DFT results

Compound & Space group & System & Method & Theoretical energy gap [eV] \\
\hline
Mo2Ru3Al & P4/mmm & - & WC & 0.0 \\
ordered MgSe$_{0.75}$Te$_{0.25}$ & Cm & -0.5% uniaxial strain along [010] & r2SCANh+SOC & 3.0 \\
GeTiO$_{4}$ & P2/c & - & hybrid DFT (HSE06) & 3.9 \\
MoAl & P6$_{3}$/mmc & - & MS2 & 0.0 \\
InAl$_{2}$N$_{3}$ & I-4m2 & +3% uniaxial strain along [110] & hybrid DFT (HSE06) & 2.8 \\
Ag$_{8}$CuNi & Cmmm & +3% biaxial strain in the (001) plane & MS0 & 0.0 \\
NiCuIn & F-43m & on the lattice of NiAuIn & DFT (r2SCAN) & 0.0 \\
TaPd$_{2}$ & Immm & - & hybrid DFT (HSE06) & 0.0 \\